Simulation summary

Formula, Space group, System, Method, Lowest optical phonon at the zone centre (negative if imaginary) [cm⁻¹]
P2Se3, P-3m1, on the lattice of As2Se3, r2SCAN+D3(BJ), -148.2